DFT results

Task: estimate the HSE06+D3 result for CdIBr (No. 26).
Answer: calculated direct band gap 3.40 eV, calculated density 4.92 g cm⁻³ and decomposition energy ΔEd (compound minus competing phases) 59 meV/atom

Q: What does HSE06 give for Ag2SrSiSe4 (No. 23)?
A: The calculated direct band gap is 1.42 eV.